Task: estimate the r²SCAN result for Zn2SiO4 in I-42d (+1.5% biaxial strain in the (001) plane).
Answer: me* 0.35 m_0

Task: estimate the r²SCAN result for tetragonal sodium manganese bismuth oxide (NaMn2BiO4) in P4/nmm.
Answer: largest local magnetic moment (spin contribution) 4.390 Bohr magnetons

Q: What does EAM (force field) give for tetragonal intermetallic FeCoNi2 in I-4m2?
A: The stiffness matrix element C44 is 113.3 GPa, the Poisson's ratio νH in the Hill approximation is 0.326, the polycrystalline longitudinal sound velocity is 5.316 km s⁻¹, the vt (polycrystal) is 2.701 km s⁻¹ and the Debye temperature ΘD from the average sound velocity is 403.5 K.

Task: estimate the revTPSS result for tetragonal tantalum zirconium carbide (TaZr2C3) in I4/mmm.
Answer: density of electronic states g(E) within roughly 0.2 eV on either side of the Fermi level 0.234 states/eV per atom

Q: What does HSE06@PBE give for trigonal SnSi3C4 in P3m1?
A: The calculated min. direct gap is 3.575 eV.

Q: What does GGA-PBE give for tetragonal intermetallic NaEuZn2 in P4/mmm (at 2 GPa)?
A: The density of electronic states g(E) within roughly 0.4 eV on either side of the Fermi level is 1.077 states/eV per atom and the largest local magnetic moment (spin contribution) is 6.560 Bohr magnetons.

Q: What does GGA-PBEsol give for cubic intermetallic Ni2CoSn in Fm-3m?
A: The E_form is 0.0 eV per atom.

Task: estimate the PET-OMAD-S (machine-learned potential) result for Mg2ZrTiS6 in R3 (-1% uniaxial strain along [11-20]) (remark: without LO-TO splitting).
Answer: highest optical phonon frequency at Γ 353 cm^-1